Calculated properties

formula	case	functional	remark	result
Al/H co-substituted polar orthorhombic Hf0.5Zr0.5O2, Al at 3.12% of the cation sublattice and H at 1.56% of the anion sublattice	zero external stress, one Zr16Hf15AlO63H SQS supercell, one domain, index 1 for the long axis and 3 for the polar axis, pointing along P relative to fluorite	DFT (r2SCAN)	not checked against measurements	stiffness matrix element C11 356 GPa; stiffness matrix element C22 392 GPa; stiffness matrix element C33 384 GPa; stiffness matrix element C23 128 GPa; stiffness matrix element C13 103 GPa; stiffness matrix element C12 136 GPa
polar orthorhombic (Pca21) Hf0.5Zr0.5O2 with La on 6.25% of the cation sites and Ta on 6.25% of the cation sites	(001) film at +2% biaxial strain, one quasi-random Hf14Zr14La2Ta2O64 cell, single domain, axis 1 the long one and 3 along the polarization as counted from fluorite	DFT (LDA)	not checked against measurements	stiffness matrix element C11 276 GPa; stiffness matrix element C22 365 GPa; stiffness matrix element C33 335 GPa; stiffness matrix element C23 117 GPa; stiffness matrix element C13 87 GPa; stiffness matrix element C12 96 GPa
polar orthorhombic (Pca21) Hf0.75Zr0.25O2 with Ge on 3.12% of the cation sites	stress-free, one quasi-random Hf23Zr8GeO64 cell, single domain, axis 1 the long one and 3 along the polarization as counted from fluorite	r2SCAN+rVV10	not checked against measurements	stiffness matrix element C11 364 GPa; stiffness matrix element C22 402 GPa; stiffness matrix element C33 398 GPa; stiffness matrix element C23 133 GPa; stiffness matrix element C13 107 GPa; stiffness matrix element C12 139 GPa
cation-codoped polar orthorhombic ZrO2 containing Sc (12.5% of cation sites) and Mo (6.25% of cation sites)	zero external stress, one Zr26Sc4Mo2O64 SQS supercell, one domain, index 1 for the long axis and 3 for the polar axis, pointing along P relative to fluorite	DFT (PBEsol)	not checked against measurements	stiffness matrix element C11 303 GPa; stiffness matrix element C22 338 GPa; stiffness matrix element C33 345 GPa; stiffness matrix element C23 110 GPa; stiffness matrix element C13 86 GPa; stiffness matrix element C12 111 GPa
cation-codoped polar orthorhombic Hf0.5Zr0.5O2 containing Ca (6.25% of cation sites) and Ta (12.5% of cation sites)	zero external stress, one Hf13Zr13Ta4Ca2O64 SQS supercell, one domain, index 1 for the long axis and 3 for the polar axis, pointing along P relative to fluorite	hybrid DFT (HSE06)	not checked against measurements	stiffness matrix element C11 320 GPa; stiffness matrix element C22 387 GPa; stiffness matrix element C33 375 GPa; stiffness matrix element C23 125 GPa; stiffness matrix element C13 89 GPa; stiffness matrix element C12 122 GPa
cation-codoped polar orthorhombic HfO2 containing Al (12.5% of cation sites) and Mo (6.25% of cation sites)	zero external stress, one Hf26Al4Mo2O64 SQS supercell, one domain, index 1 for the long axis and 3 for the polar axis, pointing along P relative to fluorite	DFT (r2SCAN)	not checked against measurements	stiffness matrix element C11 176 GPa; stiffness matrix element C22 352 GPa; stiffness matrix element C33 362 GPa; stiffness matrix element C23 116 GPa; stiffness matrix element C13 38 GPa; stiffness matrix element C12 84 GPa
cation-codoped polar orthorhombic HfO2 containing Sc (6.25% of cation sites) and Mo (3.12% of cation sites)	zero external stress, one Hf29Sc2MoO64 SQS supercell, one domain, index 1 for the long axis and 3 for the polar axis, pointing along P relative to fluorite	hybrid DFT (HSE06)	not checked against measurements	stiffness matrix element C11 325 GPa; stiffness matrix element C22 400 GPa; stiffness matrix element C33 398 GPa; stiffness matrix element C23 122 GPa; stiffness matrix element C13 85 GPa; stiffness matrix element C12 118 GPa
La/Cl co-substituted polar orthorhombic ZrO2, La at 6.25% of the cation sublattice and Cl at 3.12% of the anion sublattice	zero external stress, one Zr30La2O62Cl2 SQS supercell, one domain, index 1 for the long axis and 3 for the polar axis, pointing along P relative to fluorite	hybrid DFT (HSE06)	not checked against measurements	stiffness matrix element C11 297 GPa; stiffness matrix element C22 353 GPa; stiffness matrix element C33 344 GPa; stiffness matrix element C23 112 GPa; stiffness matrix element C13 78 GPa; stiffness matrix element C12 116 GPa
cation-codoped polar orthorhombic Hf0.5Zr0.5O2 containing Ge (6.25% of cation sites) and Ce (6.25% of cation sites)	zero external stress, one Hf14Zr14Ge2Ce2O64 SQS supercell, one domain, index 1 for the long axis and 3 for the polar axis, pointing along P relative to fluorite	hybrid DFT (HSE06)	not checked against measurements	stiffness matrix element C11 253 GPa; stiffness matrix element C22 379 GPa; stiffness matrix element C33 385 GPa; stiffness matrix element C23 135 GPa; stiffness matrix element C13 80 GPa; stiffness matrix element C12 101 GPa
Mg-doped wurtzite ZnS with Mg on 41.7% of cation sites	no applied stress, one SQS realization with cell contents Zn28Mg20S48, uniformly poled (one domain)	DFT (LDA)	not checked against measurements	stiffness matrix element C11 112 GPa; stiffness matrix element C12 60 GPa; stiffness matrix element C13 50 GPa; stiffness matrix element C33 124 GPa; stiffness matrix element C44 23 GPa
Ho-doped polar orthorhombic HfO2 (Pca2₁) with Ho on 12.5% of cation sites and charge-compensating vacancies on 3.12% of O sites	zero external stress, one Hf28Ho4O62 SQS supercell, one domain, index 1 for the long axis and 3 for the polar axis, pointing along P relative to fluorite	hybrid DFT (HSE06)	not checked against measurements	stiffness matrix element C11 327 GPa; stiffness matrix element C22 388 GPa; stiffness matrix element C33 392 GPa; stiffness matrix element C23 130 GPa; stiffness matrix element C13 103 GPa; stiffness matrix element C12 136 GPa
cation-codoped polar orthorhombic ZrO2 containing Ba (3.12% of cation sites) and Mo (3.12% of cation sites)	zero external stress, one Zr30BaMoO64 SQS supercell, one domain, index 1 for the long axis and 3 for the polar axis, pointing along P relative to fluorite	DFT (r2SCAN)	not checked against measurements	stiffness matrix element C11 212 GPa; stiffness matrix element C22 332 GPa; stiffness matrix element C33 327 GPa; stiffness matrix element C23 110 GPa; stiffness matrix element C13 49 GPa; stiffness matrix element C12 79 GPa
polar orthorhombic (Pca21) Hf0.5Zr0.5O2 with N on 3.12% of the anion sites and compensating vacancies on 1.56% of the O sites	biaxially strained (-2%) (111) film, one Hf16Zr16O61N2 special quasi-random supercell, monodomain state, direction 1 the long axis and direction 3 the polar axis, with P measured from fluorite	DFT (LDA)	not checked against measurements	stiffness matrix element C11 443 GPa; stiffness matrix element C22 416 GPa; stiffness matrix element C33 408 GPa; stiffness matrix element C23 152 GPa; stiffness matrix element C13 157 GPa; stiffness matrix element C12 196 GPa
Ba-doped polar orthorhombic Hf0.5Zr0.5O2 (Pca2₁) with Ba on 6.25% of cation sites and charge-compensating vacancies on 3.12% of O sites	biaxially strained (0%) (111) film, one Hf15Zr15Ba2O62 special quasi-random supercell, monodomain state, direction 1 the long axis and direction 3 the polar axis, with P measured from fluorite	DFT (r2SCAN)	not checked against measurements	stiffness matrix element C11 330 GPa; stiffness matrix element C22 325 GPa; stiffness matrix element C33 340 GPa; stiffness matrix element C23 106 GPa; stiffness matrix element C13 96 GPa; stiffness matrix element C12 117 GPa
wurtzite-phase Al0.67Sc0.33N in which arsenic occupies 8.33% of the anion positions	no applied stress, one SQS realization with cell contents Al32Sc16N44As4, uniformly poled (one domain)	DFT (PBEsol)	not checked against measurements	stiffness matrix element C11 268 GPa; stiffness matrix element C12 137 GPa; stiffness matrix element C13 109 GPa; stiffness matrix element C33 229 GPa; stiffness matrix element C44 79 GPa
wurtzite ZnO with Y on 4.17% of the cation sites and compensating vacancies on 2.08% of the cation sites	stress-free, one quasi-random Zn45Y2O48 cell, single domain	DFT (r2SCAN)	not checked against measurements	stiffness matrix element C11 192 GPa; stiffness matrix element C12 117 GPa; stiffness matrix element C13 102 GPa; stiffness matrix element C33 207 GPa; stiffness matrix element C44 37 GPa